First-principles data

When one impact of a neutral 50 eV Ar atom on H/Si(100)-(2×1) (two H per dimer, one on each atom) (incident along the normal, aimed at a point 0.1 Å from the middle of the widest gap between the top atoms, on a line that passes 1.91 Å from Si 1.2 Å below the top and 0.15 Å from Si 2.5 Å below the top, slab at 0 K, at the moment of the greatest force on the projectile) is calculated with r2SCAN molecular dynamics (remark: the slab is thin for this impact; one trajectory, not a mean), the height of the topmost host atom minus that of the projectile is 1.34 Å.

When one impact of a neutral 25 eV Ar atom on initially bare monoclinic HfO2(-111), after adding 5.3 HF per nm² (incident along the normal, on a line that passes 1.68 Å from H 0.8 Å below the top and 1.51 Å from O 1.7 Å below the top, slab at 0 K, depths below the host's highest atom, negative above it) is calculated with r2SCAN molecular dynamics (remark: one trajectory, not a mean), the projectile depth at 1.2 fs is -1.89 Å, the projectile depth at 7.1 fs is -1.24 Å, the projectile depth at 13 fs is -0.59 Å, the projectile depth at 18.9 fs is 0.06 Å, the projectile depth at 26.2 fs is 0.77 Å and the projectile depth at 31.7 fs is 1.05 Å.